First-principles data

RuAl(110) (clean surface), surface Ru atom (bonded to 6 Al and 4 Ru, and to C of the adsorbate; 0.1 Å above the adsorbate-free surface's top heavy atom; one of 2 alike) beside intact adsorbed CF2, adsorbate coverage of 1.00 per nm² by RPBE ΔSCF on r2SCAN+rVV10 geometries (remark: its lab check passed, but had no case like this; at best metastable, as a reacted form is lower) -> core-level Ru 3d5/2 binding-energy shift (relative to the substrate's own line) 0.25 eV